First-principles data

compound & case & functional & remark & result \\
\hline
gaseous InCl(OMe) & name: chloro(methoxo)indium & binary-encounter-Bethe (BEB) theory on Hartree-Fock orbitals with an ωB97M-V threshold & not checked against measurements & total electron-impact ionization cross section at 10 eV 0.132 Å²; total electron-impact ionization cross section at 12 eV 0.385 Å²; total electron-impact ionization cross section at 15 eV 1.68 Å²; total electron-impact ionization cross section at 20 eV 4.09 Å²; total electron-impact ionization cross section at 30 eV 7.40 Å²; total electron-impact ionization cross section at 50 eV 10.4 Å² \\
a-InGaZnO$_{4}$ (cooling rate 270 K/ps) & O atom (bonded to 1 In and 2 Ga at 1.80 to 2.16 Å), defect-free, quenched sample 5 & LAK on r2SCAN geometries & such values missed their lab check; a learned potential made the glass & quadrupole coupling C_Q of ¹⁷O 4.26 MHz \\
hydrogen-terminated silicon (111) with one Si-H bond per top-layer atom & etch step (*Si)GeH2F + HF(g) + H2O(g) → *SiH + GeH2F2(g) + H2O(g) (HF breaking the last Ge-Si back bond, with H2O as the proton's relay), 1.15 nm² cell & r2SCAN+rVV10 & its k-points omit Γ, so the gap may be too wide & lowest unoccupied level of the slab (after the step, with any gaseous product gone, relative to vacuum) -3.62 eV \\
CN/Mo(321) & 1.11 nm² cell & RPBE//rev-vdW-DF2 & - & mean formation energy per adsorbate (9.9 per nm², against CH4(g), NH3(g) and H2(g)) 1.81 eV; mean formation energy per adsorbate (10.8 per nm², against CH4(g), NH3(g) and H2(g)) 1.95 eV \\
cyclo[C(C(CH$_{2}$)(CH$_{3}$))CHCHC(CH$_{2}$)CHCH]* → cyclo[C(C(CH)(CH$_{3}$))CHCHC(CH$_{2}$)CHCH]* + H* on Ru(0001) & - & RPBE//rev-vdW-DF2 & not checked against measurements & reaction energy (each species adsorbed separately) -0.22 eV \\
gas-phase reaction YCp3(OH2) → YCp3 + H2O & - & a collision-limit estimate on ωB97M-V//PBE0-D3(BJ) & not checked against measurements & log10 of an upper bound on the high-pressure rate constant in s⁻¹ (200 °C) 10.4; log10 of an upper bound on the high-pressure rate constant in s⁻¹ (300 °C) 11.3; log10 of an upper bound on the high-pressure rate constant in s⁻¹ (400 °C) 12.0 \\
AlCl₃ bound to hydroxylated bixbyite-phase Y₂O₃(111), areal density of bridging OH 3.1/nm² & molecular adsorption, coverage 0.52 nm⁻² & r2SCAN+rVV10 & not checked against measurements & adsorption energy (against half a free Al2Cl6 molecule) -3.40 eV \\
reaction Si2H6* → 2 SiH3* on Ni-terminated δ-Ni2Si(100) (axes b < a < c) & - & r2SCAN+rVV10//rev-vdW-DF2 & not checked against measurements & reaction energy (each species adsorbed separately) -1.06 eV \\
4H-silicon carbide & N$_\text{i}$–P$_\text{C}$ complex, in its lowest form at each charge & DFT (r2SCAN) & the pair may not be bound; its two charges lie on unlike sites or axes; not checked against measurements & transition level above valence band (+2/0) 0.47 eV; pressure coefficient of the transition level's height above the valence band (+2/0) 10 meV/GPa; pressure coefficient of the transition level's depth below the conduction band (+2/0) -8 meV/GPa \\
gas-phase dissociative ionization e⁻ + Al(CH2Ph)Cl2 → Al(CH2Ph)Cl + Cl⁺ + 2 e⁻ & - & B2GP-PLYP-D3(BJ)//ωB97X-D3(BJ) & not checked against measurements & thermochemical threshold energy at 0 K 17.90 eV \\
[MoF$_{7}$]− in water & capped octahedral, singlet & ωB97M-V/SMD//B3LYP-D4 with no outer waters & - & HOMO energy -12.963 eV; LUMO energy (may be a diffuse state) -2.240 eV; continuum solvation energy -195.4 kJ/mol; dipole moment (about the center of mass) 1.62 D \\
Ge–Ge bond scission in GeH(GeH$_{3}$)(SiH$_{3}$)-GeH$_{3}$ (SiGe cluster model) by aqueous F⁻ & 3 further explicit waters, etchant at 1 mol/L, direct path with no adduct & ωB97M-V/SMD//B3LYP-D4 & this method missed its lab check; ωB97M-V's barriers for Ge and SiGe are far above those from measured etch rates & Gibbs energy barrier at 25 °C (largest rise from the reactants or any minimum reached first) 163.4 kJ/mol; log10 of the Eyring rate per bond in s⁻¹ (25 °C, 1 mol/L of etchant) -15.8; log10 of the second-order Eyring rate constant per bond in L mol⁻¹ s⁻¹ (25 °C, dilute limit) -15.8 \\